## GdSc<sub>2</sub>B<sub>6</sub> (C2/m)
r²SCAN results
modulus of rigidity: 172 GPa
elastic modulus: 390 GPa

## Sr<sub>2</sub>GaOsO<sub>6</sub> (R-3m)
r2SCAN+rVV10 results
formation energy from the elements: -2.3 eV per atom

## NaBi<sub>3</sub>O<sub>4</sub>Cl<sub>2</sub> (Amm2)
HSE06 with spin-orbit coupling results
difference between the direct and fundamental band gaps (HSE06+SOC): 0.44 eV
HSE06 band gap reduction due to spin-orbit coupling: 0.43 eV

## RbNi<sub>2</sub>AlO<sub>6</sub> (P-31m), no spin
r2SCAN+rVV10 results
incompressibility: 76 GPa

## NiMnF4 (P-421m)
HSE06 results
magnetization M: 0.0 μB/atom

## beryllium titanate (Fddd)
r²SCAN results
calculated minimum direct energy gap: 2.60 eV

## CsAuO<sub>2</sub> (Cmcm)
r²SCAN results
volume per atom: 25 Å3/atom

## chalcopyrite cadmium tin arsenide
r2SCAN+rVV10 results
magnetization M: 0.0 μB/atom

## AlB2-type BaGa<sub>2</sub>
r²SCAN results
magnetization M: 0.0 μB/atom

## Cr<sub>2</sub>AlB<sub>2</sub> (Cmmm)
r²SCAN results
volume per atom: 9 Å3/atom

## NaV<sub>2</sub>O<sub>4</sub> (Cmcm)
r²SCAN results
magnetization M: 0.0 μB/atom

## HfI2Cl (Amm2)
r2SCAN with spin-orbit coupling results
r2SCAN Rashba coefficient α<sub>R</sub> at the CBM: 0.32 eV Å
fraction of the CBM spin texture along a single axis (r2SCAN): 93 %
overall weight of one spin axis in the CB-edge spin texture with the r2SCAN meta-GGA: 93 %
r2SCAN VBM valley splitting: 0.000 meV

## SmIr (Pm-3m)
r²SCAN results
formation energy from the elements: -0.7 eV per atom

## TlCrO<sub>2</sub> (R-3m)
r²SCAN results
maximum local magnetic moment: 2.37 μB
saturation magnetisation μ_0M_s: 0.62 T
modulus of the electron spin polarization P(E<sub>F</sub>): 77 %
energy gain of the FM state over the most stable alternative spin configuration: 3 meV per magnetic atom

## Pb<sub>2</sub>MnVO<sub>6</sub> (Cm)
r2SCAN+U+rVV10 results
formation energy from the elements: -1.8 eV per atom

## PmAuSb (P6<sub>3</sub>/mmc)
r²SCAN results
calculated density: 10.04 g/cc
energy above the convex hull of competing phases: -1 meV/atom
DOS at E<sub>F</sub>: 0.04 per eV per atom

## LiTlZn<sub>2</sub>O<sub>4</sub> (I-42m)
r²SCAN results
magnetization M: 0.0 μB/atom

## KRuIrSb<sub>2</sub> (P4/nmm)
r²SCAN results
magnetization M: 0.0 μB/atom

## Ti<sub>5</sub>Sn<sub>2</sub>S<sub>12</sub> (P2/m), no spin
r2SCAN+rVV10 results
calculated density: 3.52 g/cc
cohesive energy (E<sub>coh</sub>): 4.87 eV per atom

## RbVBr<sub>3</sub> (P6<sub>3</sub>/mmc)
r2SCAN+U results
magnetization M: 0.0 μB/atom

## Ir<sub>4</sub>Pd<sub>2</sub>P<sub>3</sub> (I4/mmm)
r²SCAN results
calculated density: 13.60 g/cc
energy above the convex hull of competing phases: 5 meV/atom
cohesive energy (E<sub>coh</sub>): 5.71 eV per atom
DOS at E<sub>F</sub>: 0.25 per eV per atom

## FePdF<sub>6</sub> (P4/mmm)
r2SCAN+U results
magnetization M: 0.0 μB/atom

## Ac<sub>2</sub>NiCrO<sub>6</sub> (C2/m)
r2SCAN+U results
calculated density: 8.95 g/cc
energy above the convex hull of competing phases: -19 meV/atom

## Ca<sub>2</sub>Pt<sub>3</sub>O<sub>8</sub> (R-3m)
GGA-PBE results
formation energy from the elements: -1.4 eV per atom